r2SCAN run on In-Ga-O in the amorphous phase (In:Ga at. ratio 2:1), O atom (bonded to 3 In; to 3 In and 1 Ga without the defect; 1.91 Å from the defect) at an O vacancy holding one H (charge +1; as H on metal; the missing O was bonded to 2 In and 2 Ga; nearest metals In at 1.9 Å, Ga at 2.0 Å, In at 2.1 Å, Ga at 2.9 Å and Ga at 3.6 Å) (remark: not checked against measurements; a learned potential made the glass; includes a lasting rearrangement of the glass; without the cell's charged background, about 0.2 eV higher per unit of positive charge; with the core hole its sign may differ) finished: ΔEB(O 1s, initial state) with respect to the pristine-film O average = -0.43 eV, initial-state O 1s core-level binding energy shift relative to the same atom in the defect-free structure = -0.37 eV
r2SCAN run on In-Zn-O in the amorphous phase (In:Zn at. ratio 1:3), O atom (bonded to 1 In and 3 Zn; 3.34 Å from the defect) at an O vacancy holding one H (charge +1; as H on metal; the missing O was bonded to 2 In and 2 Zn; nearest metals Zn at 1.9 Å, Zn at 2.2 Å, In at 2.4 Å, In at 2.4 Å and Zn at 3.1 Å) (remark: not checked against measurements; a learned potential made the glass; without the cell's charged background, about 0.2 eV higher per unit of positive charge; with the core hole its sign may differ) finished: ΔEB(O 1s, initial state) with respect to the pristine-film O average = 0.06 eV, initial-state O 1s core-level binding energy shift relative to the same atom in the defect-free structure = 0.04 eV
r2SCAN run on In-Ga-O in the amorphous phase (In:Ga at. ratio 1:2), O atom (bonded to 1 In and 2 Ga; 3.65 Å from the defect) at an O vacancy (charge +2; the missing O was bonded to 3 Ga; nearest metals Ga at 2.2 Å, Ga at 2.6 Å, Ga at 2.6 Å, Ga at 3.1 Å and Ga at 3.2 Å) (remark: not checked against measurements; a learned potential made the glass; includes a lasting rearrangement of the glass; without the cell's charged background, about 0.2 eV higher per unit of positive charge; with the core hole its sign may differ) finished: ΔEB(O 1s, initial state) with respect to the pristine-film O average = -0.21 eV, initial-state O 1s core-level binding energy shift relative to the same atom in the defect-free structure = 0.08 eV
r2SCAN run on Ga-Zn-O in the amorphous phase (Ga:Zn at. ratio 2:1), O atom (bonded to 2 Ga and 1 Zn; 2.99 Å from the defect) at an O vacancy holding one H (charge +1; as H on metal; the missing O was bonded to 2 Ga and 1 Zn; nearest metals Ga at 1.7 Å, Zn at 3.0 Å, Ga at 3.0 Å, Ga at 3.2 Å and Ga at 3.5 Å) (remark: not checked against measurements; a learned potential made the glass; includes a lasting rearrangement of the glass; without the cell's charged background, about 0.2 eV higher per unit of positive charge; with the core hole its sign may differ) finished: ΔEB(O 1s, initial state) with respect to the pristine-film O average = -0.11 eV, initial-state O 1s core-level binding energy shift relative to the same atom in the defect-free structure = 0.11 eV
r2SCAN run on non-crystalline InGaZnO₄, O atom (bonded to 3 In and 1 Zn; 3.48 Å from the defect) at an O vacancy holding one H (charge -1; as H on metal; the missing O was bonded to 1 Ga and 3 Zn; nearest metals Zn at 1.6 Å, Zn at 1.8 Å, Ga at 1.9 Å, Zn at 2.0 Å and In at 3.4 Å) (remark: not checked against measurements; a learned potential made the glass; metals trap two of the electrons, and in HSE06 such forms are almost never as stable as charge +1; without the cell's charged background, about 0.2 eV higher per unit of positive charge; with the core hole its sign may differ) finished: ΔEB(O 1s, initial state) with respect to the pristine-film O average = -0.06 eV, initial-state O 1s core-level binding energy shift relative to the same atom in the defect-free structure = -0.09 eV
r2SCAN run on a-InGaZnO (In:Ga:Zn = 4:1:1), O atom (bonded to 2 In and 1 Ga; 3.78 Å from the defect) at interstitial H (charge +1; as a hydroxyl; nearest metals In at 2.5 Å, In at 2.5 Å, In at 2.8 Å, In at 3.0 Å and In at 3.3 Å) (remark: not checked against measurements; a learned potential made the glass; without the cell's charged background, about 0.2 eV higher per unit of positive charge; with the core hole its sign may differ) finished: ΔEB(O 1s, initial state) with respect to the pristine-film O average = -0.20 eV, initial-state O 1s core-level binding energy shift relative to the same atom in the defect-free structure = 0.07 eV
r2SCAN run on a-InGaZnO (In:Ga:Zn = 2:3:1), O atom (of a hydroxyl; neighbours Ga at 1.87 Å (which has 4 O), In at 2.26 Å (5 O), In at 2.45 Å (5 O); H at 1.032 Å; 1.03 Å from the defect) at interstitial H (charge -1; as a hydroxyl; nearest metals Ga at 2.3 Å, Ga at 2.4 Å, In at 2.7 Å, In at 2.8 Å and In at 3.0 Å) (remark: not checked against measurements; a learned potential made the glass; metals trap two of the electrons, and in HSE06 such forms are almost never as stable as charge +1; includes a lasting rearrangement of the glass; without the cell's charged background, about 0.2 eV higher per unit of positive charge; with the core hole its sign may differ) finished: ΔEB(O 1s, initial state) with respect to the pristine-film O average = 0.89 eV, initial-state O 1s core-level binding energy shift relative to the same atom in the defect-free structure = 1.03 eV
r2SCAN run on In-Ga-O in the amorphous phase (In:Ga at. ratio 1:5), O atom (bonded to 1 In and 2 Ga; 3.17 Å from the defect) at an O vacancy holding two H (charge 0; as two H on metals; the missing O was bonded to 1 In and 2 Ga; nearest metals Ga at 2.0 Å, In at 2.0 Å, Ga at 2.4 Å, Ga at 3.0 Å and Ga at 3.2 Å) (remark: not checked against measurements; a learned potential made the glass; with the core hole its sign may differ) finished: ΔEB(O 1s, initial state) with respect to the pristine-film O average = 0.08 eV, initial-state O 1s core-level binding energy shift relative to the same atom in the defect-free structure = 0.26 eV
r2SCAN run on a-InGaZnO (In:Ga:Zn = 3:1:1), O atom (neighbours In at 2.20 Å (which has 6 O), In at 2.25 Å (6 O), In at 2.34 Å (6 O), In at 2.44 Å (4 O); 3.35 Å from the defect) at an O vacancy holding one H (charge -1; as H on metal; the missing O was bonded to 4 In; nearest metals In at 2.2 Å, In at 2.3 Å, In at 2.5 Å, In at 2.6 Å and Ga at 3.5 Å) (remark: not checked against measurements; a learned potential made the glass; it may ionize in a larger cell; metals trap two of the electrons, and in HSE06 such forms are almost never as stable as charge +1; without the cell's charged background, about 0.2 eV higher per unit of positive charge; with the core hole its sign may differ) finished: ΔEB(O 1s, initial state) with respect to the pristine-film O average = -0.67 eV, initial-state O 1s core-level binding energy shift relative to the same atom in the defect-free structure = -0.56 eV
r2SCAN run on amorphous In-Zn oxide (In:Zn = 5:1), O atom (bonded to 2 In and 2 Zn; 1.84 Å from the defect) at an O vacancy holding two H (charge +2; as one H on metal and a hydroxyl; the missing O was bonded to 2 In and 1 Zn; nearest metals Zn at 1.8 Å, In at 2.2 Å, In at 2.5 Å, In at 3.4 Å and In at 3.4 Å) (remark: not checked against measurements; a learned potential made the glass; without the cell's charged background, about 0.2 eV higher per unit of positive charge; with the core hole its sign may differ) finished: ΔEB(O 1s, initial state) with respect to the pristine-film O average = 0.49 eV, initial-state O 1s core-level binding energy shift relative to the same atom in the defect-free structure = 0.38 eV
r2SCAN run on a-InGaZnO (In:Ga:Zn = 5:1:6), O atom (neighbours Ga at 2.00 Å (which has 5 O), Zn at 2.01 Å (4 O), In at 2.06 Å (4 O), Zn at 2.06 Å (4 O); 1.72 Å from the defect) at an O vacancy (charge +2; the missing O was bonded to 2 In and 2 Zn; nearest metals Zn at 2.2 Å, In at 2.2 Å, Zn at 2.6 Å, In at 2.6 Å and Ga at 3.3 Å) (remark: not checked against measurements; a learned potential made the glass; without the cell's charged background, about 0.2 eV higher per unit of positive charge; with the core hole its sign may differ) finished: ΔEB(O 1s, initial state) with respect to the pristine-film O average = 1.18 eV, initial-state O 1s core-level binding energy shift relative to the same atom in the defect-free structure = 0.99 eV
r2SCAN run on Ga-Zn-O in the amorphous phase (Ga:Zn at. ratio 1:2), O atom (bonded to 2 Ga and 1 Zn; 2.61 Å from the defect) at interstitial H (charge -1; as H on metal; nearest metals Zn at 1.7 Å, Ga at 1.8 Å, Ga at 2.7 Å, Zn at 2.8 Å and Zn at 3.0 Å) (remark: not checked against measurements; a learned potential made the glass; usually not the lowest form at this charge; includes a lasting rearrangement of the glass; without the cell's charged background, about 0.2 eV higher per unit of positive charge; with the core hole its sign may differ) finished: ΔEB(O 1s, initial state) with respect to the pristine-film O average = -0.12 eV, initial-state O 1s core-level binding energy shift relative to the same atom in the defect-free structure = -0.22 eV
r2SCAN run on amorphous In-Ga-Zn oxide (In:Ga:Zn = 2:1:2), O atom (bonded to 2 In, 1 Ga and 1 Zn; 3.69 Å from the defect) at interstitial H (charge -1; as a hydroxyl; nearest metals Zn at 2.6 Å, In at 2.6 Å, In at 2.9 Å, In at 2.9 Å and In at 3.0 Å) (remark: not checked against measurements; a learned potential made the glass; it may ionize in a larger cell; metals trap two of the electrons, and in HSE06 such forms are almost never as stable as charge +1; without the cell's charged background, about 0.2 eV higher per unit of positive charge; with the core hole its sign may differ) finished: ΔEB(O 1s, initial state) with respect to the pristine-film O average = 0.55 eV, initial-state O 1s core-level binding energy shift relative to the same atom in the defect-free structure = 0.10 eV
r2SCAN run on Ga-Zn-O in the amorphous phase (Ga:Zn at. ratio 1:5), O atom (bonded to 4 Zn; 3.37 Å from the defect) at an O vacancy (charge +2; the missing O was bonded to 4 Zn; nearest metals Zn at 2.3 Å, Zn at 2.4 Å, Zn at 2.6 Å, Zn at 3.3 Å and Zn at 3.4 Å) (remark: not checked against measurements; a learned potential made the glass; without the cell's charged background, about 0.2 eV higher per unit of positive charge; with the core hole its sign may differ) finished: ΔEB(O 1s, initial state) with respect to the pristine-film O average = 0.70 eV, initial-state O 1s core-level binding energy shift relative to the same atom in the defect-free structure = 0.41 eV
r2SCAN run on In-Ga-O in the amorphous phase (In:Ga at. ratio 1:1), O atom (bonded to 3 Ga; 3.93 Å from the defect) at an O vacancy (charge +2; the missing O was bonded to 1 In and 2 Ga; nearest metals Ga at 2.1 Å, In at 2.3 Å, Ga at 2.4 Å, Ga at 3.0 Å and In at 3.5 Å) (remark: not checked against measurements; a learned potential made the glass; without the cell's charged background, about 0.2 eV higher per unit of positive charge; with the core hole its sign may differ) finished: ΔEB(O 1s, initial state) with respect to the pristine-film O average = 0.00 eV, initial-state O 1s core-level binding energy shift relative to the same atom in the defect-free structure = 0.36 eV
r2SCAN run on a-InGaZnO (In:Ga:Zn = 1:4:1), O atom (bonded to 3 Ga; 2.82 Å from the defect) at an O vacancy with one H 2.6 Å away (charge -1; as H on metal; the missing O was bonded to 1 In and 2 Ga; the metals nearest to the vacant site are Ga at 1.4 Å, In at 1.9 Å, Ga at 2.1 Å, Zn at 3.1 Å and Ga at 3.4 Å) (remark: not checked against measurements; a learned potential made the glass; metals trap two of the electrons, and in HSE06 such forms are almost never as stable as charge +1; without the cell's charged background, about 0.2 eV higher per unit of positive charge; with the core hole its sign may differ) finished: ΔEB(O 1s, initial state) with respect to the pristine-film O average = -0.50 eV, initial-state O 1s core-level binding energy shift relative to the same atom in the defect-free structure = -0.30 eV